Task: estimate the DFT-r2SCAN result for Al at the Ge position (AlGe) in AgScGe (P-6m2) (1 in 12).
Answer: unit cell dimension a 4.342 Å, c-axis length 6.899 Å, average bond length at the dopant site (10 nearest neighbors) 2.870 Å and per-atom volume change ΔV/V<sub>0</sub> 0.155 %

Task: estimate the DD-RSH-CAM result for ZnAgCuSiS<sub>4</sub> (I-4).
Answer: calculated energy band gap 3.51 eV

Q: What does WC give for the (0001) surface of Pd2Sn3 (P63/mmc) (13.0 Å film) (remark: doubtful)?
A: The DOS near E<sub>F</sub> (about ±0.2 eV) is 0.487 states/eV per atom.

Q: What does PET-OMat-S (machine-learned potential) give for Yb<sub>9</sub>Si<sub>13</sub>Ge<sub>2</sub> (P1) (close pair)?
A: The energy change ΔE on forming the pair from isolated defects is -0.228 eV.